compound & system & functional & remark & solute segregation energy, referenced to a substitutional site in bulk Mo (negative values favour segregation) [eV] \\
\hline
Ge at the Σ13 (510)[001] STGB in bcc Mo & solute on the Mo site 3.0 Å away from the interface plane, boundary area of 0.76 nm² per solute atom & r2SCAN & this method missed its lab check & -0.05 \\